Simulation summary

r²SCAN gives monoclinic NiSnP [P21/c, #14] an absorption cross section per particle volume (C_abs/V) for a small sphere immersed in water, 400 to 700 nm of 8.9 μm²/μm³ and an absorption cross section per particle volume (C_abs/V) for a small sphere immersed in water, 700 to 1350 nm of 2.6 μm²/μm³.
r²SCAN+rVV10 gives C8H20CdI4N2 [P2/c] an average N Bader charge of -1.04 e, an average H Bader charge of 0.09 e, an average Cd Bader charge of 0.80 e, an average C Bader charge of 0.23 e and an average I Bader charge of -0.58 e.
r²SCAN gives orthorhombic MgMn2Se3 [Immm, #71] a m_h* (∥ b) of 0.31 mₑ, an a-axis hole effective mass of 0.90 mₑ and a c-axis hole effective mass of 1.2 mₑ.
r²SCAN+rVV10 predicts that monoclinic Ba2ScPuS6 [P21/c, #14] has a magnitude of e²qQ/h at the Sc site of 1.88 MHz and a Sc NQR frequency ν_NQR (highest line) of 0.402 MHz.